| Crystal | System | Method | Piezoelectrically stiffened longitudinal sound velocity along the c axis [km/s] |
|---|---|---|---|
| wz-AlN with a cation-site Cr concentration of 16.7% | zero pressure, one Al40Cr8N48 SQS | HSE06 hybrid DFT | 9.55 |